{"formula": "MgZnSe2", "sg": "P-4m2", "case": "Sr_Zn center, an ordered alloy", "xc": "r2SCAN+rVV10", "d_NN(Sr–Se) at q = +1 [Å]": 2.88, "off-center distance of the Sr dopant, charge state +1 [Å]": 0.32}